DFT-PBEsol gives a neutral Ge_Pd center in Ge2PdRhSr [I-4m2] (25-atom simulation cell, with respect to the elemental phases) a defect formation energy of 1.33 eV. MACE-MPA-0 (machine-learned potential) gives a neutral Vac_Ni center (8-fold site) in Ni3Sc2Sn2 [R3m] (28-atom simulation cell, with respect to the elemental phases) (remark: doubtful: a label or description may not fit the structure that was computed) a defect formation energy of 1.00 eV.